DFT results

[r2SCAN+rVV10] S5 Sr6 Te1 (C2/m, No. 12) (remark: doubtful): mean electron effective mass = 0.41 electron masses
[HSE06] Ag5 Mg1 (P-62m, No. 189): density of states within about 0.2 eV of the Fermi level = 0.252 states/eV per atom
[PET-OMat-S (machine-learned potential)] In2AlPSb2 (Cm): elastic Debye temperature = 243.9 K
[HSE06] Au4 Pd2 Sr1 (I4/mmm, No. 139): calculated band gap = 0.00 eV